Calculated properties

| formula | symmetry | system | method | remark | result |
|---|---|---|---|---|---|
| Ge5 Nb2 Si1 W1 | C2 | - | PBEsol | - | density of electronic states g(E) within roughly 0.4 eV on either side of the Fermi level 0.348 states/eV per atom; Voigt–Reuss–Hill shear modulus 126.6 GPa; isotropic Young's modulus in the Voigt–Reuss–Hill (VRH) scheme 305.5 GPa; highest Γ-point phonon frequency of the simulation cell 371.6 cm-1; mixing energy relative to Nb₂WSi₆ and Nb₂WGe₆ in the C222 structure 9.979 meV/atom; VRH Poisson's ratio 0.207 |
| Ba1 Ca3 H4 Mg4 P4 | I4mm | - | vdW-DF3-opt2 | doubtful: it includes the strain energy of another functional's geometry | mixing energy relative to BaMgPH and CaMgPH in the P4/nmm structure 13.17 meV/atom |
| Cd3 Cs2 Mg1 Na2 Sb4 | Cm | - | HSE06 | doubtful: the cells may differ in a second way, such as a distortion that only some of them made, so their differences needn't come from the stated change | calculated band-gap energy 0.79 eV |
| CaMgY2 | P4mm | W substituting for Ca, 1 in 8 | r2SCAN+SOC | doubtful: it includes the strain energy of another functional's geometry | substitutional energy 2.99 eV |